First-principles data

At the LAK level, trigonal Ba2SrFe2PbO9 (No. 164) (remark: doubtful: it includes the strain energy of another functional's geometry) shows a mixing enthalpy with respect to P-3m1 Ba3Fe2PbO9 and P-3m1 Sr3Fe2PbO9 of -1.370 meV per atom.